Relaxed structures from a DFT study of interstitial N near the interface of amorphous Al2O3 on amorphous InGaZnO4

They can include metastable forms and reference structures, such as a clean host or a free molecule. Learned potentials proposed many of the starting structures, and made any amorphous part.

A periodic cell (Al104Ga40In40NO316Zn40, charge +2, net moment 1 μB), relaxed in HSE06:
541
Lattice="11 11 0 -11 11 0 0 0 25.6374" pbc="T T T"
O -3.425 9.471 0.218
O 7.575 9.463 0.219
O 0.262 9.908 0.228
O 0.263 20.915 0.231
Ga -2.696 3.754 0.299
Ga -2.688 14.755 0.291
In 2.587 3.953 0.496
In 2.593 14.957 0.479
O -5.304 7.202 0.629
O 5.699 7.19 0.644
Zn 6.921 11.23 0.647
Zn -4.077 11.234 0.669
Zn 3.544 11.546 0.665
Zn -7.46 11.56 0.671
Ga -5.308 5.318 1.046
In -1.595 9.077 1.037
In -1.592 20.08 1.035
O -2.011 5.326 1.07
In -0.042 6.133 1.141
In -7.419 7.525 1.055
In 3.581 7.518 1.063
O 1.393 7.712 1.123
Ga -5.312 16.307 1.071
O -2.01 16.33 1.062
In -0.038 17.139 1.135
O 1.397 18.719 1.111
O -5.159 14.232 1.177
O 5.847 14.228 1.157
O 3.836 5.397 1.302
O 3.843 16.401 1.281
O -1.914 2.685 1.609
Zn -0.006 2.897 1.613
O -7.663 9.841 1.607
O 3.342 9.815 1.591
O 3.066 13.212 1.626
O -1.91 13.683 1.599
Zn 0 13.89 1.607
O 0.399 0.968 1.724
O 0.398 11.958 1.719
O -7.93 13.215 1.658
Zn -9.538 9.65 1.816
Zn 1.462 9.65 1.812
O 0.928 4.482 2.189
O 0.925 15.479 2.172
O 5.831 11.29 2.33
O -5.172 11.307 2.35
O -1.344 7.54 2.51
O -2.208 10.579 2.463
O 8.808 10.576 2.469
Ga 5.817 13.115 2.549
O -1.345 18.543 2.507
Ga -5.196 13.129 2.578
O -4.615 5.578 2.835
Zn -2.555 5.811 2.913
O -4.618 16.572 2.864
Zn -2.554 16.81 2.906
O -6.713 7.717 3.058
O 4.297 7.703 3.076
Ga -0.641 11.298 3.063
Ga 10.371 11.302 3.072
Ga 2.855 13.024 3.421
Zn -2.141 2.873 3.511
O 0.401 9.729 3.476
In -6.749 9.893 3.489
In 4.276 9.883 3.466
Ga -8.153 13.026 3.454
Zn -2.145 13.869 3.497
O 0.414 20.739 3.483
O 1.052 6.711 3.728
O 1.065 17.724 3.7
O -3.843 13.095 3.836
O 7.162 13.08 3.811
Ga -0.26 7.984 3.94
O -6.399 13.691 3.902
O 4.609 13.677 3.86
Zn 4.992 15.685 3.933
Ga 1.358 15.88 3.947
Ga -0.249 18.989 3.928
Ga 1.351 4.873 3.978
Zn -6.006 15.696 3.985
In -3.645 10.924 4.106
In 7.377 10.916 4.1
O 2.925 11.361 4.145
Zn 2.87 7.126 4.242
O -8.085 11.378 4.212
O -1.671 15.562 4.228
Zn 2.884 18.122 4.248
O -1.687 4.563 4.256
In -4.991 7.34 4.251
In 6.021 7.338 4.284
O 1.641 3.02 4.37
O -4.987 9.394 4.418
O 6.026 9.394 4.418
O 1.66 14.014 4.353
O -0.881 1.46 4.483
O -0.879 12.472 4.46
O 3.218 16.19 4.541
O 3.216 5.198 4.607
O -3.108 6.925 4.966
Zn -9.414 10.168 5.05
Zn 1.607 10.185 4.999
O -3.098 17.912 4.997
O -8.039 8.833 5.119
O 2.958 8.827 5.125
O -2.266 10.098 5.469
O 8.737 10.071 5.475
Ga -5.272 13.44 5.5
Ga 5.728 13.422 5.467
O 6.158 15.237 5.505
Zn 0.141 13.973 5.646
O -4.816 15.245 5.551
Zn 0.16 2.95 5.679
O -0.386 8.14 5.737
O -0.35 19.16 5.723
O 0.863 4.917 5.918
In -2.776 5.037 5.918
O -4.461 11.886 5.928
O 6.606 11.901 5.923
O 0.874 15.924 5.869
In -2.703 16.017 5.924
O 5.087 6.845 6.145
O -5.94 6.852 6.096
In 2.803 15.041 6.337
In 2.801 4.105 6.427
In -1.24 11.569 6.442
In -2.374 8.255 6.52
In 9.775 11.523 6.454
In -2.334 19.238 6.531
O 4.159 13.326 6.554
O -6.83 13.43 6.636
Zn 0.235 6.55 6.699
O 0.815 10.765 6.687
Zn 0.34 17.586 6.669
O -10.186 10.745 6.753
In -7.116 8.312 6.911
In 3.852 8.275 6.921
Zn 2.754 11.946 7.04
O -1.255 13.626 7.011
O -1.205 2.575 7.064
Zn -8.214 11.952 7.068
O 1.55 2.561 7.207
O 4.171 10.377 7.249
O 1.512 13.54 7.154
Zn -5.379 5.386 7.331
O -1.651 6.337 7.349
O -6.836 10.406 7.283
Zn -5.271 16.393 7.346
O -1.545 17.337 7.298
O 1.699 7.705 7.588
In 6.378 10.832 7.633
O 1.747 18.726 7.613
O -3.554 4.399 7.742
In -4.62 10.838 7.659
O -3.938 8.838 7.781
O 7.084 8.842 7.789
O -3.489 15.487 7.782
Ga 0.789 9.328 7.851
O 3.986 15.491 7.988
Ga 0.826 20.326 7.963
O 4.026 4.595 8.117
O 8.462 11.416 8.132
O -2.557 11.455 8.113
In 8.104 13.544 8.469
In -2.878 13.593 8.497
Ga 4.417 13.71 8.514
O -0.879 9.088 8.627
O 6.094 12.884 8.614
Ga -6.58 13.687 8.58
O -4.888 12.93 8.663
O -0.839 20.071 8.744
In 0.234 2.998 8.788
In 0.284 14.021 8.78
Zn -2.231 16.555 8.944
Zn -2.493 5.518 8.976
O -6.777 8.329 9.007
O 4.206 8.309 9.023
Ga 3.877 10.221 9.114
O -7.65 12.147 9.083
O 3.329 12.158 9.063
O -5.066 6.092 9.219
Ga -7.095 10.216 9.184
O 5.986 6.085 9.332
O 1.965 9.765 9.305
O -9.001 9.777 9.378
O -0.02 12.11 9.54
O -1.569 3.809 9.639
Zn 2.09 7.653 9.557
In -4.687 8.126 9.597
In 6.323 8.163 9.595
O -1.499 14.815 9.616
Zn 2.273 18.585 9.569
O -0.013 1.136 9.659
O -5.278 10.396 9.774
O 5.653 10.41 9.784
In -1.622 10.935 9.931
O 1.612 3.902 10.046
Ga 4.44 5.285 10.033
In 9.409 10.887 9.953
O 1.698 14.87 10.015
Ga -1.082 7.92 10.101
Zn -9.277 11.548 10.133
Zn 1.68 11.526 10.104
O -2.724 7.066 10.196
O -2.632 18.059 10.208
O 4.547 14.409 10.339
Ga 4.719 16.273 10.315
Ga -0.969 18.934 10.3
O 0.366 6.88 10.365
O -6.555 14.424 10.36
O 0.516 17.908 10.399
Zn -4.82 12.247 10.544
Zn 6.14 12.277 10.509
O -2.874 12.52 10.557
O 8.102 12.471 10.562
O 3.035 6.427 10.672
O 3.263 17.426 10.742
Ga 2.857 3.09 11.247
Ga 2.907 14.002 11.18
O -1.28 9.384 11.272
Zn -3.906 16.715 11.273
O -1.137 20.443 11.41
In 1.02 5.259 11.564
In 1.216 16.3 11.585
In -1.874 2.863 11.663
O -8.731 12.439 11.73
O 2.202 12.391 11.71
In -1.775 13.826 11.736
O 5.225 5.8 11.773
Ga 4.157 7.472 11.762
O 5.83 8.465 11.771
O -7.526 9.383 11.815
Ga -6.696 7.503 11.934
O -5.04 8.468 11.931
O 3.261 9.245 11.883
O -5.514 5.901 11.98
Zn -3.465 6.282 11.96
Zn 4.962 10.316 12.186
O -5.685 12.23 12.232
O 5.239 12.197 12.185
O -0.032 3.366 12.334
O -0.042 14.691 12.275
O -2.919 15.498 12.312
O -2.814 4.549 12.411
Zn -5.903 10.335 12.361
O 2.883 15.254 12.492
O 2.721 4.34 12.579
O -0.79 0.795 12.818
O -0.865 12.092 12.786
Ga 0.948 1.455 12.969
Ga 0.945 12.348 13.048
Ga -1.237 8.943 13.056
O -2.258 18.616 13.137
Ga -0.405 20.91 13.125
O -2.689 7.74 13.207
N -3.338 18.281 13.165
Ga -8.555 9.094 13.315
Ga 2.152 9.269 13.33
Zn 4.354 4.954 13.4
O 0.55 8.247 13.354
Zn 4.38 15.911 13.427
O 0.7 19.358 13.399
O 0.236 5.577 13.501
O 3.413 18.375 13.507
O 4.156 7.396 13.606
O 0.622 16.651 13.599
Ga 5.922 13.002 13.653
Ga -5.038 13.073 13.691
O 7.797 13.128 13.659
Ga 5.826 8.285 13.809
Ga -4.296 8.427 13.771
O -9.607 10.723 13.822
O -3.19 13.225 13.792
Al -3.255 4.037 14.04
O 1.478 10.83 13.983
O 5.898 14.803 13.974
O -5.119 14.887 13.973
Al -3.238 15.11 14.024
Al 0.018 3.939 14.128
O 5.965 10.075 14.064
O -4.726 10.178 14.069
Al 0.079 15.049 14.066
O 1.056 13.597 14.323
O 0.999 2.49 14.401
Al 0.523 6.908 14.544
O -1.499 9.925 14.555
O 9.502 9.973 14.603
Al 0.669 18.031 14.59
In -1.692 12.062 14.782
O -1.556 14.903 14.82
O -1.613 3.666 14.868
In 9.238 12.1 14.86
O -3.519 5.561 15.025
O 2.953 9.107 15.046
O -3.53 16.639 15.035
O -7.863 9.275 15.085
O -5.233 7.609 15.231
Al -7.313 7.515 15.33
O 5.295 12.441 15.339
O 4.157 16.696 15.345
O 4.14 5.635 15.448
O 1.98 6.632 15.411
Al 3.629 7.435 15.412
O -5.659 12.465 15.364
O 5.733 7.557 15.518
O -0.817 18.208 15.51
O -0.817 7.219 15.607
Al -9.094 10.415 15.627
Al 6.085 10.88 15.649
Al 1.926 10.419 15.728
Al -4.805 10.934 15.665
O 2.001 17.794 15.687
Al -5.149 5.686 15.833
O 3.086 14.419 15.85
O 3.071 3.356 15.868
Al -5.16 16.681 15.928
O 0.636 4.263 16.012
Al -1.184 8.967 16.017
Al -1.156 19.934 15.978
Al 1.408 2.498 16.128
Al 2.455 5.001 16.061
Al -2.395 6.486 16.091
Al 1.42 13.538 16.076
O 0.679 15.289 16.089
Al 2.46 16.069 16.078
Al -2.34 17.471 16.124
O -3.161 11.305 16.216
O 7.726 11.301 16.19
O -8.784 11.956 16.306
O 2.255 12.006 16.312
O -2.808 8.259 16.363
O 0.418 9.666 16.405
O -0.464 12.892 16.389
Al -6.389 13.743 16.436
Al 4.6 13.754 16.411
O -2.749 19.233 16.433
O 0.471 20.603 16.366
O -0.478 1.849 16.506
Al -1.204 3.537 16.697
Al -1.163 14.576 16.651
O 5.503 9.725 16.844
O -5.465 9.76 16.791
O -5.216 15.068 16.81
O 5.768 15.088 16.761
Al -4.483 8.232 16.934
Al 6.587 8.23 17.013
O -2.077 5.107 17.188
O -2.897 13.796 17.243
O -2.045 16.12 17.222
O -4.305 6.393 17.345
O 3.809 7.647 17.304
O -7.023 7.669 17.282
O 8.07 13.76 17.259
O -4.272 17.341 17.442
Al -3.712 4.278 17.633
O 2.694 10.132 17.637
O -8.276 10.139 17.705
Al -3.686 15.297 17.675
O 2.429 5.231 17.819
Al -3.085 12.143 17.776
Al 7.864 12.099 17.776
O 2.528 16.229 17.846
Al -6.801 9.316 17.852
Al 4.149 9.272 17.874
O -6.712 12.893 17.93
O 4.309 12.92 17.924
O 1.532 2.575 18.053
Al 0.936 9.573 18.118
Al 2.634 12.055 18.142
O 1.542 13.579 18.06
Al 0.982 20.558 18.097
Al -8.377 12.017 18.154
Al 2.759 17.88 18.344
Al 2.674 6.847 18.407
O -0.683 3.503 18.506
O -0.662 14.503 18.497
Al -0.13 1.763 18.632
O 1.334 7.935 18.584
O -0.819 9.094 18.631
Al 1.169 15.311 18.632
O 1.39 18.927 18.572
O -0.777 20.077 18.624
Al 1.132 4.286 18.677
O -4.266 8.489 18.712
O -4.501 11.534 18.651
O 6.472 11.496 18.667
O 9.309 11.77 18.733
Al -0.094 12.799 18.688
O 6.749 8.469 18.77
O -10.129 11.2 18.819
O 0.886 11.209 18.843
O -1.653 11.816 18.752
O 0.108 5.733 18.948
O 0.13 16.738 18.913
Al -3.802 6.778 19.144
Al -1.555 5.033 19.237
Al -1.516 16.027 19.245
Al -3.77 17.75 19.204
O -3.537 4.721 19.33
O -2.069 6.815 19.321
Al -0.333 7.433 19.315
Al -0.288 18.426 19.307
O -3.503 15.705 19.384
O -2.038 17.809 19.367
Al -5.889 12.49 19.479
Al 5.114 12.486 19.477
O -6.445 9.341 19.631
O 4.532 9.311 19.64
Al -1.526 10.32 19.682
Al 9.475 10.283 19.674
Al 6.369 9.949 19.826
Al -4.62 9.962 19.801
O 3.347 11.85 19.865
O -7.669 11.867 19.894
O 3.486 17.735 19.948
O 3.463 6.7 19.967
O -5.042 6.375 20.347
O 1.903 15.243 20.336
O 0.447 1.914 20.431
O 1.896 4.221 20.351
O 5.951 6.362 20.375
O -3.014 10.187 20.519
O 7.986 10.165 20.524
O 0.47 12.918 20.465
O -5.03 13.789 20.462
O 5.985 13.782 20.454
Al -6.139 7.759 20.742
Al -10.03 11.199 20.716
Al 0.974 11.196 20.739
Al 4.848 7.739 20.762
O -8.95 9.752 20.848
Al -4.847 15.599 20.815
Al 6.152 15.609 20.793
O 2.052 9.745 20.853
O -5.436 11.34 20.882
O 5.555 11.334 20.892
O -1.246 4.695 20.959
O 0.084 7.469 21.036
Al -7.254 10.446 20.956
Al 3.746 10.446 20.956
O -1.201 15.681 20.968
O 0.114 18.464 21.031
Al 2.95 5.45 21.094
O -0.566 10.396 21.107
Al 2.966 16.476 21.059
O -0.566 21.391 21.098
O -4.785 8.772 21.447
Al 1.299 2.978 21.482
O 6.195 8.773 21.466
Al 1.326 14.011 21.477
O 4.387 15.563 21.637
O 4.38 4.56 21.666
Al 0.048 5.767 21.822
Al 1.647 8.164 21.789
Al -4.405 12.649 21.818
Al 6.599 12.647 21.818
Al 0.079 16.771 21.833
Al 1.664 19.174 21.778
O 3.606 8.238 22.007
O -7.375 8.275 21.993
Al -3.409 9.616 22.142
Al 7.59 9.608 22.149
O 1.816 6.274 22.158
O -2.745 13.34 22.247
O 1.853 17.29 22.155
O -3.82 4.847 22.305
O 8.257 13.337 22.252
O -3.812 15.846 22.318
Al -2.141 4.185 22.403
Al -2.132 15.19 22.397
O -10.003 11.484 22.527
O 1.002 11.462 22.546
O 2.708 13.439 22.491
O -8.31 13.452 22.511
O 0.444 3.974 22.631
O 0.494 14.997 22.644
O -7.137 10.934 22.76
O 3.858 10.918 22.759
Al -0.396 10.242 22.886
Al -6.855 14.347 22.93
Al 4.152 14.356 22.91
Al -0.392 21.247 22.875
O -1.941 9.074 22.992
O 9.062 9.071 22.993
O -4.008 11.105 23.007
O 6.989 11.097 23.008
O -1.215 5.925 23.103
O -5.395 13.371 23.135
O 5.609 13.377 23.126
O -1.203 16.93 23.098
O 0.762 8.856 23.281
Al -8.536 11.848 23.307
Al 2.47 11.848 23.31
O 0.772 19.87 23.275
O -5.964 6.467 23.58
O 5.039 6.461 23.6
Al -6.846 7.934 23.622
Al 4.148 7.922 23.635
Al -4.422 5.768 23.702
Al 5.348 10.836 23.727
Al -5.65 10.853 23.733
Al -4.419 16.76 23.717
Al -1.715 7.458 23.758
Al -1.712 18.456 23.758
Al -2.305 12.718 23.862
Al 8.701 12.72 23.867
O -1.685 3.534 24.199
O -3.415 7.168 24.181
O -5.628 9.144 24.232
O 5.365 9.132 24.244
O -1.011 11.529 24.182
O 9.994 11.531 24.18
O -1.676 14.535 24.186
O -3.412 18.162 24.188
Al 0.102 3.929 24.323
Al 0.109 14.93 24.322
O -6.933 14.47 24.692
O 4.069 14.476 24.673
O 2.832 8.053 24.766
O 2.84 19.069 24.758
Al 1.043 8.394 25.012
O -8.861 11.531 24.964
O 2.141 11.526 24.965
Al -5.28 13.644 25.029
Al 5.716 13.64 25.014
Al 1.049 19.406 25.005
O -4.301 4.623 25.095
O -4.304 15.613 25.106
O 1.007 5.124 25.218
O -0.728 7.659 25.224
Al -4.441 8.227 25.176
Al 6.558 8.215 25.186
O -5.8 11.812 25.235
O 5.195 11.808 25.22
O -3.495 12.964 25.177
O 7.503 12.956 25.175
O 1.009 16.129 25.217
O -0.722 18.665 25.22
O 0.576 2.57 25.331
O 0.579 13.566 25.325
Al 0.433 0.746 25.493
Al 0.433 11.742 25.487
